Simulation summary

When the band of the bend of CH bonded to two C and Rh (mixed with the bend of CH bonded to two C and Ru; the 6th highest in wavenumber of 6 such; 4 modes per cell) at the reacting site after the step RuCp2 → Ru(C5H5)* + C5H5* on bare Rh(111) (1.0 nm² cell) is calculated with r2SCAN+rVV10 (remark: not checked against measurements; the product may have lower forms), the infrared intensity I⊥ (per cell, field perpendicular to the surface plane) is 21 km/mol.
When the reaction NH* + O* → OH* + N* on Al-terminated Ni2Al3(10-11) is calculated with RPBE//rev-vdW-DF2 (remark: a much lower path may exist), the activation energy Ea (reference: reactants adsorbed separately) is 1.86 eV.
When the ligand transfer F* + HCOOH → HCOO* + HF, which hands HCOO to a top Hf atom (originally bonded to 6 F) on (100) facet of HfF4 (periodic surface cell, 1.52 nm² in area) is calculated with rev-vdW-DF2//r2SCAN+rVV10 (remark: not checked against measurements), the pre-reaction adsorption energy, negative for a bound state is -1.45 eV, the final-state energy before desorption, relative to the separated reactants is -0.81 eV and the energy of the separated products relative to the separated reactants, in the most stable surface configuration found is -0.31 eV.
We ran DD-RSH-CAM on interstitial Pt in Mg3CdTe4 (space group P-43m) (an ordered alloy) (remark: a lower state may be missing; spin-orbit coupling matters here, and is left out; less sure for a partly filled d or f shell; this method missed its lab check) and found that its (1+/0) charge transition level above the VBM is 0.90 eV and its donor ionization energy (1+/0) is 2.46 eV.
We ran r2SCAN+rVV10 on a Pb adatom on Cu(111) and found that its distance to the closest Cu atom at the transition state for the easiest surface hop is 2.61 Å, its perpendicular height at the transition state for the most favourable hop, referenced to the clean surface's highest atom is 2.19 Å, its Bader charge at the saddle point for the most favorable hop is 0.40 e and its adatom local spin magnetic moment, magnitude, by Hirshfeld analysis at the saddle of the minimum-barrier hop is 0.00 μB.
When TaBr adsorbed on Al-terminated Al3Ta(110) precovered with 17.9 Ta per nm² (1.4 nm² cell) is calculated with r2SCAN+rVV10//rev-vdW-DF2 (remark: the same calculation in rev-vdW-DF2 missed its lab check on clean surfaces), the energy of formation from Ta(s), HBr(g) and H2(g) is -2.91 eV and the E_ads − E_ads(clean surface), positive if weaker is -2.57 eV.
We ran HSE06 on r2SCAN+rVV10 geometries on Sc substituting for Zn at the 180° domain wall on (21-30) in wurtzite ZnO (IDB* model, kink interval 2½ cells, step mechanism: kink motion, charge: +1, wall area per defect: 89 Å²) (remark: not checked against measurements; uncorrected for its images' field, which can attract the wall) and found that its defect binding energy at the domain wall, where positive values favour binding is 0.058 eV and its defect energy offset between the two domains, magnitude is 0.001 eV.
When Pt on Ga's site in Ga3AlP4 (space group P-43m) (an ordered alloy) is calculated with r2SCAN with HSE06 band edges, the ZPL position for hole capture by a center of charge -1 is 1.17 eV, the dFC (hole capture, initial charge state -1) is 0.22 eV, the average phonon energy ⟨ħω⟩ for hole trapping at a defect of charge -1 is 29 meV, the Huang–Rhys factor S (lower bound, hole capture, q = -1) is 7.8, the classical barrier for nonradiative hole capture in charge state -1 is 1.02 eV and the 300 K emission peak width (FWHM) for capture of a VBM hole by the -1 charge state is 0.26 eV.